formula & space group & system & method & remark & electron affinity χ [eV] \\
\hline
BiTaO4 & P-1 & (01-1) surface, ending in O over O and TaO, from the bulk band edges & DFT-r2SCAN & - & 3.58 \\
La$_{7}$GdO$_{12}$(101) surface & I2$_{1}$2$_{1}$2$_{1}$, #24 & terminated by La over LaGdO$_{6}$, from the bulk band edges & DFT-HSE06 & - & 0.14 \\
SrSnO3 & Imma & (011) surface, ending in half a plane of O over Sr, from the bulk band edges & DFT-HSE06 & - & 2.52 \\
KPb$_{2}$Br$_{5}$(001) surface & I4/mcm, #140 & terminated by a half-occupied layer of K over 2 Br, from the bulk band edges & DFT-HSE06 & - & 2.34 \\
C$_{12}$H$_{8}$Ca$_{2}$O$_{6}$(011) surface & P2$_{1}$/c, #14 & terminated by HO over H, CH, C (out of CH), C (out of CHO) and H$_{2}$O, from the bulk band edges & DFT-HSE06 & - & 2.97 \\
chalcopyrite CuAlS2 & I-42d & (101) surface, ending in S over Al, S and Al, from the bulk band edges & DFT-r2SCAN & - & 3.40 \\
ZnPt$_{3}$O$_{6}$(110) surface & Cmmm, #65 & terminated by a half-occupied layer of ZnPt over 2 O, from the bulk band edges & DFT-r2SCAN & - & 4.53 \\
KTlO(100) surface & C2/m, #12 & terminated by K over Tl, from the bulk band edges & DFT-r2SCAN & - & 2.10 \\
Y$_{3}$BiO$_{7}$(102) surface & P$\bar{1}$, #2 & terminated by 3 O over 3 O and O, from the bulk band edges & DFT-HSE06 & - & 4.39 \\
VF4 & P21/c & (100) surface, ending in F over F and V, from the bulk band edges & DFT-HSE06 & - & 6.43 \\
rutile MgF2 & P42/mnm & (100) surface, ending in F over Mg, from the bulk band edges & DFT-HSE06 & - & 2.12 \\
TlTmS2 & R-3m & (0001) surface, ending in half a plane of Tl over S, from the bulk band edges & DFT-HSE06 & 4f levels left out & 2.23 \\